Computed values

MEAM (force field) run on (010)-oriented orthorhombic Ni5Fe surface (space group #65), 20.8 Å film finished: surface energy = 1.96 J m-2
r²SCAN+rVV10 run on (110)-oriented tetragonal Ni2La2O5 surface (space group #84), 9.3 Å film finished: surface energy = 1.50 J m-2